Relaxed structures from a DFT study of a Si vacancy near the interface of Si3N4 on Si(001)

They can include metastable forms and reference structures, such as a clean host or a free molecule. Learned potentials proposed many of the starting structures, and made any amorphous part.

A periodic cell (H18N72Si162), relaxed in r2SCAN:
252
Lattice="11.5491 0 0 0 11.5491 0 0.5542 0.4135 28.1478" pbc="T T T"
N 6.828 3.527 0.012
Si 6.562 8.953 0.034
N 11.372 5.058 0.09
N 6.548 10.64 0.116
H 0.032 6.036 0.254
N 4.014 3.972 0.426
N 4.149 0.261 0.547
Si 9.703 0.433 0.828
Si 9.729 8.437 0.947
Si 9.904 4.544 0.978
Si 2.461 3.496 1.134
Si 5.609 3.8 1.198
Si 2.549 11.542 1.227
Si 2.824 7.707 1.34
Si 5.63 11.417 1.395
Si 5.225 7.818 1.548
Si 9.968 2.343 2.234
Si 2.123 5.651 2.372
Si 9.762 6.353 2.397
Si 5.884 5.782 2.522
Si 9.636 10.155 2.489
Si 5.984 1.908 2.569
Si 2.173 9.632 2.566
Si 2.275 1.817 2.697
Si 5.716 9.668 2.92
Si 8.033 2.112 3.735
Si 0.178 5.996 3.735
Si 0.209 2.101 3.806
Si 7.875 5.984 3.8
Si 0.111 9.829 3.778
Si 3.974 5.716 3.913
Si 7.828 9.785 3.955
Si 4.151 1.886 4.063
Si 3.847 9.682 4.222
Si 0.186 0.162 5.213
Si 7.91 0.201 5.235
Si 0.195 4.038 5.159
Si 7.944 4.004 5.155
Si 0.182 7.866 5.168
Si 4.071 3.865 5.335
Si 3.966 7.645 5.333
Si 7.861 7.824 5.26
Si 4.02 11.611 5.498
Si 2.091 3.94 6.609
Si 6.045 3.932 6.612
Si 9.839 3.957 6.574
Si 2.045 7.762 6.64
Si 5.948 7.753 6.626
Si 9.821 7.78 6.579
Si 9.828 11.643 6.621
Si 2.039 0.115 6.713
Si 6.029 11.64 6.695
Si 2.081 2.046 8.035
Si 6.007 2.022 8.025
Si 9.833 2.029 7.986
Si 2.095 5.845 7.997
Si 6.008 5.843 7.994
Si 9.835 5.862 7.971
Si 2.103 9.675 8.006
Si 5.999 9.664 8.003
Si 9.833 9.682 7.984
Si 4.06 5.843 9.326
Si 4.057 9.652 9.347
Si 0.184 2.011 9.405
Si 4.053 2.01 9.362
Si 7.921 1.979 9.396
Si 0.193 5.825 9.363
Si 7.921 5.843 9.369
Si 0.204 9.632 9.382
Si 7.911 9.629 9.377
Si 4.066 3.945 10.715
Si 7.908 3.923 10.738
Si 4.077 7.723 10.748
Si 0.234 11.576 10.7
Si 4.065 11.576 10.681
Si 7.914 11.553 10.734
Si 0.213 3.943 10.76
Si 0.223 7.701 10.78
Si 7.92 7.726 10.797
Si 2.17 3.95 12.101
Si 5.972 3.947 12.108
Si 9.831 3.912 12.087
Si 2.172 7.664 12.147
Si 2.169 11.545 12.065
Si 5.956 11.547 12.084
Si 9.877 11.486 12.053
Si 5.977 7.711 12.176
Si 9.854 7.684 12.162
Si 9.867 1.906 13.29
Si 2.211 1.97 13.344
Si 5.949 1.968 13.37
Si 2.158 9.609 13.455
Si 5.983 9.648 13.531
Si 9.944 9.606 13.517
Si 2.195 5.772 13.626
Si 5.962 5.799 13.616
Si 9.813 5.758 13.551
Si 11.809 1.809 14.591
Si 7.934 1.87 14.57
Si 4.065 2.027 14.802
Si 7.989 9.618 14.802
Si 11.742 5.722 14.9
Si 0.334 9.393 14.934
Si 4.014 9.628 14.902
Si 7.903 5.749 14.982
Si 4.109 5.828 15.146
Si 11.714 3.637 16.023
Si 0.462 11.488 15.998
Si 7.971 11.622 16.033
Si 7.93 3.611 16.085
Si 3.873 11.643 16.091
Si 8.053 7.756 16.265
Si 0.569 7.464 16.427
Si 4.099 3.776 16.47
Si 4.27 7.862 16.491
N 2.163 11.782 16.712
H 10.064 9.556 17.234
Si 9.846 3.028 17.32
Si 9.949 0.526 17.371
Si 10.051 8.056 17.42
Si 6.008 11.634 17.427
Si 6.198 3.177 17.634
Si 1.929 3.605 17.576
Si 6.26 8.437 17.585
Si 1.826 1.284 17.981
H 1.279 9.258 17.951
N 3.579 7.786 18.121
N 6.213 10.089 18.214
N 6.248 1.525 18.466
Si 2.014 8.194 18.702
N 9.782 3.991 18.844
N 6.64 4.315 18.919
N 1.299 4.593 18.9
H 6.946 10.132 18.94
N 6.106 7.411 18.989
N 1.048 0.494 19.201
N 4.044 5.284 19.321
H 6.913 6.927 19.354
Si 4.51 6.976 19.372
Si 9.872 11.082 19.591
Si 8.211 4.075 19.658
Si 11.311 4.26 19.697
Si 9.858 8.632 19.697
N 11.131 9.846 19.85
Si 2.405 5.359 20.015
N 1.78 7.005 20.049
N 8.648 9.944 20.027
Si 5.316 4.387 20.122
N 2.389 9.399 20.053
Si 1.136 10.5 20.123
Si 6.368 1.748 20.211
Si 11.873 1.213 20.625
N 7.792 2.65 20.632
N 11.883 2.885 20.607
N 10.23 0.729 20.73
N 5.054 2.797 20.669
H 9.553 1.478 20.853
H 6.08 8.882 20.931
N 9.188 7.738 21.025
N 8.376 5.076 21.069
N 4.146 7.343 21.101
H 3.821 10.42 21.058
N 10.999 5.172 21.192
Si 2.616 8.118 21.18
N 5.956 0.653 21.5
N 1.204 11.543 21.548
N 5.667 5.211 21.608
H 6.464 5.835 21.623
Si 8.264 9.212 21.591
N 2.847 4.758 21.655
Si 9.581 6.173 21.682
N 6.542 9.318 21.729
Si 8.236 3.646 22.003
Si 11.201 3.614 22.009
Si 4.85 1.888 22.139
Si 4.188 5.91 22.132
N 3.941 10.622 22.055
N 3.128 1.778 22.311
Si 5.668 10.686 22.326
N 9.749 2.925 22.405
H 11.422 8.889 22.431
Si 2.62 11.67 22.515
Si 2.452 3.348 22.689
N 2.279 8.346 22.822
N 11.22 8.029 22.93
H 11.096 11.444 22.875
N 0.794 3.171 23.157
N 8.913 9.565 23.211
N 9.296 6.408 23.427
N 7.909 3.843 23.716
Si 1.086 7.565 23.732
N 5.403 2.07 23.803
Si 9.776 8.107 23.805
N 8.218 1.001 23.857
Si 9.076 2.483 23.907
N 4.175 6.099 23.861
N 10.888 11.505 23.871
N 1.351 5.932 24
N 6.071 10.883 24.02
N 2.201 11.007 24.068
N 3.081 3.68 24.239
H 4.42 7.967 24.182
Si 2.664 9.346 24.217
Si 9.207 11.111 24.173
Si 6.581 0.946 24.455
Si 8.355 5.35 24.483
H 0.567 5.465 24.452
N 4.277 8.877 24.613
Si 2.792 5.334 24.698
Si 11.981 2.849 24.79
N 7.02 6.352 24.864
Si 0.769 11.608 24.869
N 10.28 2.583 25.038
Si 4.407 2.877 25.006
Si 5.45 5.73 24.965
N 1.38 8.518 25.165
Si 5.526 9.812 25.263
N 10.093 8.434 25.518
N 1.236 1.591 25.554
N 5.188 4.218 25.724
N 11.934 4.2 25.844
N 8.775 10.863 25.846
N 9.077 4.904 26.014
N 6.569 1.072 26.199
Si 10.31 3.782 26.229
Si 11.676 9.058 26.214
N 11.857 10.747 26.207
N 3.888 1.812 26.279
N 6.97 8.864 26.278
Si 8.814 9.249 26.337
N 2.783 5.401 26.446
Si 6.747 7.107 26.433
N 5.158 6.582 26.537
N 4.729 10.635 26.495
Si 2.275 1.779 26.942
H 3.984 10.12 26.945
Si 7.989 0.407 27.034
Si 5.006 0.701 26.966
Si 4.415 5.116 27.032
Si 1.392 4.641 27.132
H 10.308 3.272 27.601
Si 8.548 5.087 27.682
N 7.753 6.588 27.685
N 9.047 1.32 27.908
N 2.025 3.245 27.924
Si 12.003 11.06 27.874
N 8.849 9 28.045
N 11.63 9.196 28.01
N 2.027 11.928 27.992
H 7.731 2.977 28.112
H 8.356 7.312 28.065
H 2.995 8.272 28.054

A periodic cell (H18N72Si162, charge -2), relaxed in r2SCAN:
252
Lattice="11.5491 0 0 0 11.5491 0 0.5542 0.4135 28.1478" pbc="T T T"
N 6.831 3.526 0.014
Si 6.564 8.947 0.022
N 11.375 5.054 0.086
N 6.553 10.635 0.114
H 0.038 6.03 0.255
N 4.015 3.971 0.421
N 4.15 0.257 0.541
Si 9.703 0.433 0.826
Si 9.732 8.438 0.942
Si 9.905 4.542 0.974
Si 2.462 3.494 1.127
Si 5.609 3.799 1.196
Si 2.549 11.543 1.222
Si 2.824 7.708 1.34
Si 5.632 11.413 1.389
Si 5.226 7.818 1.544
Si 9.965 2.342 2.236
Si 2.122 5.652 2.372
Si 9.763 6.352 2.395
Si 5.882 5.783 2.523
Si 9.636 10.153 2.489
Si 5.981 1.907 2.569
Si 2.171 9.635 2.565
Si 2.272 1.818 2.693
Si 5.715 9.667 2.919
Si 8.028 2.114 3.739
Si 0.176 5.997 3.738
Si 0.207 2.102 3.809
Si 7.874 5.987 3.802
Si 0.109 9.83 3.782
Si 3.971 5.72 3.915
Si 7.827 9.786 3.959
Si 4.145 1.888 4.063
Si 3.845 9.686 4.221
Si 0.181 0.164 5.22
Si 7.904 0.203 5.241
Si 0.191 4.039 5.166
Si 7.939 4.007 5.162
Si 0.179 7.867 5.176
Si 4.064 3.867 5.338
Si 3.959 7.65 5.336
Si 7.858 7.826 5.268
Si 4.013 11.615 5.5
Si 9.822 0.099 6.63
Si 2.087 3.942 6.619
Si 6.035 3.937 6.618
Si 9.834 3.96 6.585
Si 5.94 7.758 6.632
Si 9.818 7.782 6.591
Si 2.035 0.118 6.722
Si 2.041 7.765 6.65
Si 6.019 11.645 6.701
Si 2.076 2.049 8.048
Si 5.996 2.027 8.034
Si 9.827 2.032 8
Si 2.09 5.847 8.01
Si 5.992 5.849 8.001
Si 9.829 5.864 7.987
Si 2.097 9.679 8.019
Si 5.986 9.67 8.01
Si 9.826 9.687 7.996
Si 4.05 5.848 9.35
Si 4.045 2.013 9.381
Si 7.909 1.985 9.406
Si 11.729 2.014 9.421
Si 0.191 5.828 9.381
Si 7.903 5.851 9.374
Si 0.198 9.638 9.398
Si 7.898 9.637 9.383
Si 4.048 9.659 9.366
Si 4.055 3.946 10.742
Si 7.888 3.934 10.745
Si 0.231 11.581 10.722
Si 4.054 11.582 10.707
Si 7.898 11.558 10.745
Si 0.213 3.944 10.781
Si 0.217 7.708 10.797
Si 4.061 7.732 10.774
Si 7.896 7.735 10.802
Si 2.166 3.939 12.14
Si 5.963 3.942 12.136
Si 9.814 3.926 12.085
Si 9.861 11.496 12.059
Si 2.161 11.552 12.101
Si 5.947 11.554 12.109
Si 2.159 7.682 12.183
Si 5.962 7.729 12.204
Si 9.83 7.691 12.156
Si 9.848 1.925 13.283
Si 2.207 1.964 13.404
Si 5.923 1.964 13.41
Si 2.151 9.623 13.504
Si 9.923 9.606 13.509
Si 2.185 5.78 13.649
Si 5.946 5.808 13.632
Si 9.807 5.772 13.552
Si 5.95 9.665 13.575
Si 11.763 1.828 14.6
Si 7.929 1.863 14.583
Si 7.982 9.637 14.81
Si 4.064 2 14.878
Si 11.724 5.72 14.913
Si 11.838 9.44 14.937
Si 7.897 5.746 14.986
Si 3.997 9.711 14.976
Si 4.103 5.821 15.171
Si 11.733 3.649 16.044
Si 0.404 11.527 16.024
Si 7.928 3.609 16.095
Si 8.001 11.629 16.066
Si 8.049 7.76 16.259
Si 3.82 11.697 16.3
Si 0.562 7.492 16.404
Si 4.054 3.776 16.501
Si 4.265 7.879 16.479
N 2.038 11.742 16.641
Si 9.857 3.026 17.31
H 10.041 9.553 17.255
Si 9.967 0.535 17.369
Si 10.049 8.05 17.418
Si 6.016 11.639 17.402
Si 6.18 3.172 17.624
Si 1.909 3.451 17.612
Si 6.256 8.447 17.578
H 1.308 9.273 17.955
Si 2.328 1.115 18.098
N 3.583 7.781 18.119
N 6.23 10.091 18.211
N 6.287 1.527 18.458
Si 2.022 8.199 18.698
N 9.788 3.99 18.845
N 6.647 4.317 18.918
N 1.3 4.593 18.885
H 6.976 10.13 18.921
N 6.112 7.415 18.988
N 1.104 0.461 19.154
N 4.056 5.285 19.331
H 6.91 6.876 19.289
Si 4.515 6.974 19.363
Si 8.22 4.067 19.645
Si 9.9 11.08 19.567
Si 11.331 4.256 19.679
Si 9.88 8.63 19.696
N 11.152 9.832 19.848
Si 2.402 5.346 19.988
N 1.788 6.998 20.047
N 8.672 9.942 20.034
Si 5.328 4.385 20.117
N 2.406 9.39 20.062
Si 1.164 10.513 20.089
Si 6.377 1.744 20.189
Si 11.925 1.199 20.541
N 7.799 2.645 20.63
N 11.897 2.877 20.595
N 10.27 0.728 20.703
N 5.073 2.8 20.675
H 9.599 1.485 20.798
H 6.099 8.881 20.919
N 9.207 7.734 21.034
N 8.38 5.071 21.067
N 4.156 7.342 21.103
H 3.815 10.393 21.066
N 11.006 5.159 21.193
Si 2.622 8.107 21.17
N 5.968 0.652 21.497
N 5.678 5.205 21.614
H 6.46 5.849 21.612
Si 8.278 9.21 21.577
N 1.204 11.538 21.55
N 2.851 4.754 21.651
Si 9.591 6.159 21.669
N 6.554 9.314 21.725
Si 8.242 3.638 21.989
Si 11.209 3.591 21.987
Si 4.86 1.885 22.125
Si 4.19 5.902 22.116
N 3.949 10.617 22.059
N 3.14 1.776 22.314
Si 5.676 10.685 22.307
N 9.754 2.917 22.402
H 11.428 8.88 22.406
Si 2.618 11.668 22.493
Si 2.457 3.344 22.672
N 2.291 8.339 22.822
N 11.231 8.037 22.934
H 11.105 11.471 22.862
N 0.799 3.173 23.153
N 8.915 9.561 23.215
N 9.306 6.403 23.426
N 7.916 3.837 23.713
Si 1.095 7.568 23.728
N 5.409 2.066 23.801
Si 9.781 8.103 23.793
N 8.224 0.996 23.86
Si 9.083 2.479 23.896
N 4.179 6.094 23.855
N 10.894 11.505 23.863
N 1.355 5.935 24.001
N 6.077 10.88 24.013
N 2.212 11.009 24.066
N 3.081 3.676 24.235
H 4.426 7.967 24.171
Si 2.673 9.349 24.2
Si 9.215 11.106 24.163
Si 6.585 0.942 24.444
H 0.563 5.459 24.424
Si 8.363 5.345 24.471
N 4.281 8.87 24.616
Si 2.796 5.33 24.686
Si 11.985 2.847 24.777
N 7.025 6.344 24.861
Si 0.776 11.605 24.855
N 10.283 2.578 25.036
Si 4.41 2.872 24.993
Si 5.452 5.723 24.954
N 1.391 8.52 25.165
Si 5.529 9.813 25.25
N 10.101 8.429 25.515
N 1.237 1.589 25.55
N 5.191 4.212 25.72
N 11.936 4.195 25.84
N 8.784 10.859 25.844
N 9.08 4.899 26.012
N 6.572 1.065 26.195
Si 10.314 3.776 26.222
Si 11.682 9.058 26.202
N 11.86 10.748 26.198
N 3.891 1.809 26.275
N 6.977 8.858 26.275
Si 8.822 9.245 26.33
N 2.786 5.397 26.441
Si 6.752 7.1 26.424
N 5.163 6.576 26.533
N 4.739 10.63 26.492
Si 2.277 1.777 26.932
H 3.981 10.119 26.924
Si 7.992 0.402 27.026
Si 5.01 0.697 26.958
Si 4.418 5.112 27.023
Si 1.395 4.638 27.123
H 10.311 3.274 27.598
Si 8.552 5.084 27.675
N 7.755 6.583 27.682
N 9.044 1.317 27.908
N 2.028 3.243 27.919
Si 12.004 11.061 27.864
N 8.853 8.995 28.041
N 11.632 9.2 28.005
N 2.029 11.928 27.986
H 7.732 2.975 28.113
H 8.36 7.309 28.057
H 2.994 8.272 28.055

A periodic cell (H18N72Si162, charge -1, net moment 1 μB), relaxed in r2SCAN:
252
Lattice="11.5491 0 0 0 11.5491 0 0.5542 0.4135 28.1478" pbc="T T T"
N 6.827 3.527 0.012
Si 6.561 8.95 0.025
N 11.372 5.057 0.088
N 6.548 10.638 0.113
H 0.031 6.035 0.251
N 4.013 3.973 0.422
N 4.148 0.261 0.543
Si 9.701 0.433 0.824
Si 9.729 8.438 0.941
Si 9.903 4.544 0.975
Si 2.46 3.496 1.129
Si 5.607 3.8 1.195
Si 2.548 11.543 1.223
Si 2.824 7.707 1.34
Si 5.63 11.415 1.39
Si 5.226 7.818 1.545
Si 9.966 2.343 2.233
Si 2.123 5.651 2.372
Si 9.762 6.353 2.395
Si 5.883 5.783 2.522
Si 9.636 10.154 2.487
Si 5.982 1.908 2.568
Si 2.174 9.634 2.565
Si 2.274 1.819 2.694
Si 5.716 9.669 2.918
Si 8.031 2.113 3.735
Si 0.178 5.997 3.736
Si 0.209 2.102 3.806
Si 7.875 5.985 3.8
Si 0.111 9.83 3.778
Si 3.975 5.718 3.915
Si 7.829 9.785 3.955
Si 4.149 1.887 4.063
Si 3.848 9.683 4.222
Si 0.186 0.164 5.214
Si 7.909 0.202 5.237
Si 0.195 4.039 5.161
Si 7.944 4.005 5.157
Si 0.182 7.867 5.171
Si 4.071 3.866 5.338
Si 3.966 7.647 5.337
Si 7.861 7.825 5.263
Si 4.019 11.613 5.499
Si 9.828 0.097 6.624
Si 2.091 3.941 6.613
Si 6.045 3.934 6.616
Si 9.839 3.958 6.577
Si 2.045 7.764 6.644
Si 5.949 7.755 6.631
Si 9.822 7.781 6.583
Si 2.039 0.117 6.716
Si 6.028 11.643 6.698
Si 2.081 2.048 8.041
Si 6.007 2.024 8.031
Si 9.834 2.03 7.992
Si 2.095 5.846 8.004
Si 6.009 5.845 8.002
Si 9.836 5.862 7.976
Si 2.103 9.677 8.012
Si 5.998 9.667 8.008
Si 9.834 9.684 7.989
Si 4.06 5.845 9.335
Si 0.185 2.013 9.413
Si 4.053 2.012 9.369
Si 7.922 1.982 9.403
Si 0.194 5.827 9.372
Si 7.924 5.845 9.377
Si 0.205 9.635 9.39
Si 7.911 9.633 9.382
Si 4.056 9.655 9.355
Si 4.066 3.947 10.726
Si 7.912 3.925 10.748
Si 0.236 11.579 10.711
Si 4.065 11.579 10.69
Si 7.917 11.556 10.742
Si 0.215 3.944 10.771
Si 0.222 7.705 10.789
Si 4.074 7.726 10.758
Si 7.922 7.732 10.803
Si 2.172 3.948 12.116
Si 5.975 3.946 12.117
Si 9.835 3.912 12.102
Si 2.171 11.55 12.079
Si 9.879 11.491 12.065
Si 5.958 11.551 12.091
Si 2.168 7.669 12.16
Si 5.979 7.713 12.181
Si 9.853 7.694 12.172
Si 9.88 1.907 13.309
Si 2.213 1.971 13.366
Si 5.949 1.968 13.383
Si 2.155 9.613 13.47
Si 9.954 9.614 13.533
Si 5.985 9.65 13.537
Si 2.191 5.776 13.638
Si 5.96 5.802 13.622
Si 9.818 5.767 13.558
Si 11.815 1.814 14.623
Si 7.938 1.866 14.579
Si 4.072 2.025 14.822
Si 7.992 9.63 14.808
Si 11.739 5.724 14.915
Si 4.018 9.641 14.907
Si 7.904 5.746 14.984
Si 0.338 9.441 14.964
Si 4.109 5.817 15.154
Si 11.734 3.648 16.043
Si 7.932 3.609 16.092
Si 0.502 11.525 16.07
Si 3.859 11.643 16.123
Si 7.978 11.627 16.055
Si 8.05 7.759 16.262
Si 0.568 7.482 16.427
Si 4.069 3.775 16.491
Si 4.268 7.863 16.482
N 2.173 11.77 16.736
H 10.051 9.556 17.244
Si 9.855 3.025 17.316
Si 9.97 0.523 17.38
Si 10.047 8.055 17.421
Si 5.996 11.638 17.424
Si 6.187 3.18 17.629
Si 1.917 3.502 17.604
Si 6.255 8.442 17.581
H 1.284 9.278 17.946
N 3.577 7.79 18.114
Si 2.195 1.191 18.174
N 6.209 10.091 18.213
N 6.261 1.529 18.463
Si 2.005 8.196 18.685
N 9.783 3.993 18.842
N 6.643 4.318 18.919
N 1.301 4.586 18.895
H 6.946 10.133 18.934
N 6.105 7.414 18.987
N 0.997 0.463 19.152
N 4.049 5.288 19.323
H 6.907 6.904 19.325
Si 4.506 6.979 19.365
Si 9.87 11.075 19.587
Si 8.215 4.07 19.651
Si 11.319 4.255 19.686
Si 9.853 8.626 19.698
N 11.121 9.828 19.863
Si 2.401 5.353 19.998
N 1.78 7.002 20.039
N 2.382 9.399 20.046
N 8.639 9.935 20.027
Si 5.321 4.392 20.121
Si 1.128 10.508 20.097
Si 6.367 1.749 20.201
Si 11.866 1.198 20.576
N 7.794 2.645 20.63
N 11.874 2.873 20.597
N 10.22 0.715 20.738
N 5.065 2.806 20.677
H 9.543 1.464 20.848
H 6.072 8.874 20.935
N 9.183 7.731 21.03
N 8.375 5.071 21.069
N 4.144 7.35 21.097
H 3.81 10.411 21.054
N 10.999 5.164 21.191
Si 2.609 8.118 21.164
N 5.955 0.654 21.497
N 1.197 11.547 21.537
N 5.668 5.219 21.61
H 6.458 5.853 21.618
Si 8.257 9.206 21.584
N 2.846 4.761 21.651
Si 9.582 6.163 21.676
N 6.535 9.313 21.732
Si 8.234 3.64 21.997
Si 11.199 3.6 21.995
Si 4.85 1.89 22.131
Si 4.183 5.914 22.121
N 3.935 10.622 22.05
N 3.129 1.781 22.31
Si 5.662 10.687 22.315
N 9.746 2.921 22.406
H 11.414 8.88 22.406
Si 2.608 11.674 22.494
Si 2.45 3.35 22.678
N 2.277 8.346 22.814
N 11.218 8.031 22.926
H 11.092 11.461 22.866
N 0.792 3.175 23.152
N 8.906 9.562 23.211
N 9.297 6.403 23.427
N 7.907 3.839 23.716
Si 1.085 7.569 23.723
N 5.401 2.07 23.801
Si 9.773 8.104 23.796
N 8.216 0.999 23.858
Si 9.075 2.481 23.903
N 4.172 6.101 23.856
N 10.886 11.505 23.865
N 1.348 5.937 23.999
N 6.066 10.885 24.015
N 2.2 11.012 24.058
N 3.076 3.681 24.235
H 4.414 7.967 24.178
Si 2.662 9.352 24.199
Si 9.206 11.108 24.165
Si 6.577 0.946 24.448
H 0.559 5.464 24.432
Si 8.355 5.347 24.476
N 4.271 8.878 24.61
Si 2.789 5.335 24.69
Si 11.98 2.85 24.781
N 7.019 6.349 24.861
Si 0.768 11.609 24.858
N 10.278 2.581 25.037
Si 4.404 2.877 24.997
Si 5.447 5.73 24.957
N 1.38 8.522 25.157
Si 5.52 9.815 25.254
N 10.093 8.432 25.513
N 1.233 1.591 25.55
N 5.185 4.218 25.72
N 11.932 4.199 25.841
N 8.776 10.862 25.843
N 9.075 4.901 26.013
N 6.567 1.069 26.196
Si 10.31 3.78 26.225
Si 11.675 9.06 26.203
N 11.856 10.749 26.199
N 3.886 1.813 26.276
N 6.97 8.862 26.276
Si 8.815 9.247 26.331
N 2.781 5.401 26.443
Si 6.746 7.104 26.427
N 5.157 6.582 26.533
N 4.73 10.634 26.494
Si 2.273 1.779 26.935
H 3.976 10.123 26.932
Si 7.987 0.405 27.028
Si 5.005 0.701 26.96
Si 4.413 5.116 27.026
Si 1.39 4.64 27.126
H 10.308 3.275 27.599
Si 8.547 5.086 27.678
N 7.75 6.586 27.682
N 9.043 1.318 27.907
N 2.024 3.245 27.921
Si 12.001 11.061 27.866
N 8.849 8.998 28.041
N 11.629 9.199 28.003
N 2.026 11.928 27.988
H 7.73 2.976 28.111
H 8.355 7.311 28.06
H 2.994 8.272 28.055
